## Ti6Ge5 in Ibam
r2SCAN results
ρ: 6.19 g/cm3
E_hull (compound itself excluded from the hull): 15 meV atom⁻¹
cohesion energy: 5.02 eV/atom
D(EF): 0.85 per eV per atom

## AlGa2AsTe3 in Cm
r2SCAN results
E_f: -0.43 eV/atom

## pyrite-type PtN2
HSE06 with spin-orbit coupling where it matters, at 300 K results
density of states effective mass of holes calculated with the HSE06 hybrid functional: 1.60 m_0

## ZnCa17Sr9O27 in R3m
G0W0 with spin-orbit coupling results
calculated bandgap energy: 5.97 eV

## Ta3Hf2Si4 in Pnma
r2SCAN results
net spin moment: 0.00 Bohr magnetons per atom

## GaSrSbO5 in P-1, without spin polarization
r2SCAN results
E_f: -2.26 eV/atom

## KGaGeSe4 in Pnnm
r2SCAN+rVV10 results
ρ: 4.07 g/cm3
E_hull (compound itself excluded from the hull): -5 meV atom⁻¹
cohesion energy: 3.49 eV/atom
observed: KGaGeSe4 (monoclinic): density 4.136 g/cm³ (from X-ray cell)

## BaGeTeO6 in P312
HSE06 results
calculated bandgap energy: 5.03 eV

## Ag2GaAlTe4 in I-4, (110) surface
r2SCAN results
remark: on (110), next to Ga and Te
r²SCAN barrier height Eb for dissociative chemisorption of gaseous H2: 0.903 eV
r²SCAN co-adsorption energy of adjacent H2 fragments: 0.53 eV
transition-state (TS) energy for H2 splitting at the r2SCAN level: 0.90 eV

## Mg6In2N in P4/mmm, interstitial O
r2SCAN results
binding energy (BE) of one additional O atom: 4.68 eV
volume occupied by a single inserted O atom: -5.9 Å3
ΔM_tot of the cell on adding one O atom: 0.00 Bohr magnetons

## Ta3Ni4 in I4/mmm, (112) surface, no spin
r2SCAN results
work function Φ: 4.16 eV

## Sc3YO6 in Ia-3, (111) slab
G0W0 from r2SCAN, with the vacuum from r2SCAN results
E_vac − E_VBM at the G0W0 level: 7.60 eV
electron affinity χ at the G_0W_0 level: 1.36 eV